NiSi (#62), Al–C complex, with Al substituting for Si and C sitting off-center in the Ni vacancy,, MnP structure, supercell of 96 lattice sites, interatomic distance 2.02 Å, site-to-site distance 2.26 Å, 1 shared host neighbour(s), C bonded to 3 Si and 1 Ni / DFT-r2SCAN / minimum C-Si distance: 1.88 Å / distance of the carbon atom from its nominal lattice position: 0.91 Å